DFT-r2SCAN gives CrMnNbNiTi (No. 129) a volumetric mass density of 7.50 g/cm^3, an energy relative to the most stable decomposition products of 53 meV per atom, a cohesion energy of 4.62 eV atom⁻¹ and a D(E_F) of 0.44 per eV per atom.
r2SCAN+rVV10 predicts that AsCuFeI (No. 166) has a volumetric mass density of 5.87 g/cm^3, an energy relative to the most stable decomposition products of 162 meV per atom and a cohesion energy of 3.42 eV atom⁻¹.
rev-vdW-DF2 predicts that SeSnTe (No. 11) has a volumetric mass density of 5.97 g/cm^3, an energy relative to the most stable decomposition products of 87 meV per atom and a D(E_F) of 0.10 per eV per atom.
r2SCAN+rVV10 gives NiMnS2 (P-6m2) a volumetric mass density of 4.85 g/cm^3, an energy relative to the most stable decomposition products of 2 meV per atom and a cohesion energy of 4.43 eV atom⁻¹.
DFT-r2SCAN gives MnCo2Ru2B (P63/mmc) a volumetric mass density of 9.47 g/cm^3, an energy relative to the most stable decomposition products of 300 meV per atom, a cohesion energy of 5.14 eV atom⁻¹ and a D(E_F) of 0.78 per eV per atom.
DFT-r2SCAN predicts that BCa2HN2 (No. 62) has a volumetric mass density of 2.39 g/cm^3, an energy relative to the most stable decomposition products of -17 meV per atom and a cohesion energy of 4.92 eV atom⁻¹. As measured, it has a density of 2.365 g/cm³ (orthorhombic, calculated from X-ray cell).
DFT-r2SCAN predicts that O5Ti3V (No. 8) has a volumetric mass density of 5.02 g/cm^3, an energy relative to the most stable decomposition products of 61 meV per atom, a cohesion energy of 6.50 eV atom⁻¹ and a D(E_F) of 0.27 per eV per atom.
DFT-r2SCAN predicts that AgAlO2 (No. 33) has a volumetric mass density of 5.44 g/cm^3, an energy relative to the most stable decomposition products of 83 meV per atom and a cohesion energy of 5.13 eV atom⁻¹.
r2SCAN+U predicts that CuNdO3 (No. 167) has a volumetric mass density of 7.58 g/cm^3 and an energy relative to the most stable decomposition products of 38 meV per atom.
DFT-r2SCAN predicts that NbSi2Zr (No. 14) has a volumetric mass density of 6.00 g/cm^3, an energy relative to the most stable decomposition products of 68 meV per atom, a cohesion energy of 6.16 eV atom⁻¹ and a D(E_F) of 0.32 per eV per atom.
DFT-r2SCAN predicts that Dy2MoO5 (No. 10) has a volumetric mass density of 7.91 g/cm^3 and an energy relative to the most stable decomposition products of 33 meV per atom.
DFT-r2SCAN predicts that Ag3Ge3Sc2 (No. 123) has a volumetric mass density of 7.26 g/cm^3, an energy relative to the most stable decomposition products of 232 meV per atom, a cohesion energy of 3.76 eV atom⁻¹ and a D(E_F) of 0.39 per eV per atom.
r2SCAN+U gives Ca3Co2O5 (No. 164) a volumetric mass density of 4.41 g/cm^3.
r2SCAN+rVV10 gives GeS6Ti2Zn (No. 164) a volumetric mass density of 3.86 g/cm^3, an energy relative to the most stable decomposition products of 185 meV per atom, a cohesion energy of 4.39 eV atom⁻¹ and a D(E_F) of 0.22 per eV per atom.
DFT-r2SCAN predicts that Mn2GaGe (P4/mmm) has a volumetric mass density of 7.07 g/cm^3, an energy relative to the most stable decomposition products of 73 meV per atom, a cohesion energy of 3.42 eV atom⁻¹ and a D(E_F) of 0.53 per eV per atom.
r2SCAN+rVV10 gives Cs8STe (No. 225) a volumetric mass density of 2.64 g/cm^3, an energy relative to the most stable decomposition products of 141 meV per atom, a cohesion energy of 1.80 eV atom⁻¹ and a D(E_F) of 0.44 per eV per atom.
DFT-r2SCAN gives Ba3P4Sb2 (No. 14) a volumetric mass density of 4.65 g/cm^3, an energy relative to the most stable decomposition products of 62 meV per atom and a cohesion energy of 3.66 eV atom⁻¹.
DFT-r2SCAN predicts that CaNb2S6 (No. 189) has a volumetric mass density of 3.28 g/cm^3, an energy relative to the most stable decomposition products of 203 meV per atom, a cohesion energy of 4.80 eV atom⁻¹ and a D(E_F) of 0.15 per eV per atom.
r2SCAN+U predicts that AsCo5O8 (No. 166) has a volumetric mass density of 5.65 g/cm^3, an energy relative to the most stable decomposition products of 27 meV per atom and a D(E_F) of 0.18 per eV per atom.
DFT-r2SCAN predicts that Fe5Mn4 (No. 129) has a volumetric mass density of 7.07 g/cm^3, an energy relative to the most stable decomposition products of 16 meV per atom, a cohesion energy of 4.01 eV atom⁻¹ and a D(E_F) of 0.79 per eV per atom.
DFT-r2SCAN gives Lu2MoO5 (No. 87) a volumetric mass density of 8.65 g/cm^3 and a cohesion energy of 6.61 eV atom⁻¹.
DFT-r2SCAN predicts that AlMgNO (No. 123) has a volumetric mass density of 3.86 g/cm^3, an energy relative to the most stable decomposition products of 196 meV per atom and a cohesion energy of 5.34 eV atom⁻¹.
r2SCAN+U predicts that CuFeInO4 (P2/m) has a volumetric mass density of 6.05 g/cm^3 and an energy relative to the most stable decomposition products of 33 meV per atom.
r2SCAN+U gives Cu3TiO4 (C2/m) a volumetric mass density of 5.29 g/cm^3 and an energy relative to the most stable decomposition products of 20 meV per atom.